Compound	Case	Method	Remark	Isotropic part of the ¹³⁹La hyperfine tensor [MHz]	Anisotropic ¹³⁹La hyperfine coupling constant b (A∥ = a + 2b) [MHz]
hexagonal lanthanum oxide	vacancy–silicon defect pair (v_La–Si_La), charge -1, spin 1/2, about C1 symmetry, nucleus: La with 7 O at 2.36 to 2.88 Å, 4.56 Å from the atom with the most spin	r2SCAN on HSE06 geometries	this charge is never the stable one; the isotropic part lacks core polarization	28.0	6.75